First-principles data

SevenNet-0 (machine-learned potential) predicts that orthorhombic TaSbO5 in Cmcm has a heat of formation of -1.96 eV atom⁻¹.

PBE gives FeCoAu in Pmm2 (remark: doubtful: it includes the strain energy of another functional's geometry) a heat of formation of 0.18 eV atom⁻¹.